Task: estimate the LDA+U result for NaLiCuW2O8 (No. 1).
Answer: volume 10.7 Å³ per atom

Task: estimate the PBE+D3(BJ) result for BaPbH6(11-20) (No. 166) (7.2 Å thick film) (remark: doubtful: it includes the strain energy of another functional's geometry).
Answer: surface energy 0.33 J/m²

Q: What does DFT-PBEsol give for Al5InAs4Sb2 (No. 21)?
A: The formation energy is -0.26 eV per atom.

Task: estimate the PBE+D3(BJ) result for a sheet of InTe (P-6m2) (3 layers).
Answer: cleavage energy 0.31 J/m²

Task: estimate the DFT-PBEsol result for MnFePt6 (No. 225) (remark: not the ground state).
Answer: volume 14.4 Å³ per atom

Q: What does PBE+D3 give for In2GaAsSb2 (No. 44)?
A: The volume is 31.4 Å³ per atom.

Task: estimate the AM05+U result for chlorine substituting for oxygen (4-fold site) in SrPbTi2O6 (No. 99) (x_Cl = 16.7%).
Answer: net spin moment of the cell 1 μB and largest spin moment on one atom 0.889 μB

Q: What does DFT-PBE give for AgAl(0001) (No. 166) (9.0 Å thick film)?
A: The computed band gap is 0.00 eV.